rhombohedral CaNi4O8 in R-3m, rhombohedral, under biaxial strain of +0.5% in the (0001) plane; r2SCAN; strain component in the direction normal to (0001): -0.334 %
orthorhombic AuBiCsRb in Ama2, orthorhombic; PBEsol (remark: doubtful); static k value: 14.0
Nb2Co in I4/mcm; HSE06 (remark: without LO-TO splitting); highest Γ-point phonon frequency: 318 cm-1
Ta3Mo5 in C2; PBEsol (remark: without LO-TO splitting); highest Γ-point phonon frequency: 257 cm-1
paraelectric Al2BaO4, +0.75% uniaxial strain parallel to [1-100]; PBEsol (remark: without LO-TO splitting); highest Γ-point phonon frequency: 959 cm-1
tetragonal AlMo2Rh in P4/mmm, tetragonal; PBEsol; minimum optical phonon frequency ω_min at the Γ point (imaginary modes negative): 111.8 cm-1
Mg2CdHgZn2Te6 in P2, -2.4% biaxial strain in the (001) plane; r2SCAN (remark: without LO-TO splitting); highest Γ-point phonon frequency: 281 cm-1
ZrAgAl in P-6m2, -1.5% uniaxial strain along [0001]; HSE06; electronic density of states near the Fermi level (within about 0.2 eV): 0.472 states/eV per atom; average band velocity magnitude at E_F: 4.683 10⁵ m/s; energy relative to the unstrained structure: 1.131 meV per atom; longitudinal stress in uniaxial tension (+) or compression (−): -1.468 GPa
tetragonal CaGeSe4Tl2 in I-42m, tetragonal; PBEsol; m_e*: 0.44 m_e
monoclinic GaSe4Ta in P2/c, monoclinic; PBEsol (remark: doubtful: the gap is so narrow that the bands may be crossed or inverted); calculated energy gap: 0.05 eV
Ta3C2 in P-3m1; PBEsol; ρλ along the c-axis: 16.33 10⁻¹⁶ Ω m²
cubic HgIIn in F-43m, cubic; HSE06; calculated direct band gap: 2.447 eV